a free-standing (101) film of 6 cation layers cut from tetragonal (P42/nmc) HfO2, indexed on a 3.6 × 3.6 × 5.2 Å cell, bare, doped with 1 Si for Hf per 45 Å² cell, dopants in the second cation layer by r2SCAN+rVV10 (remark: this method missed its lab check) -> segregation energy, E(Si at this site) − E(Si at slab center) -0.106 eV per Si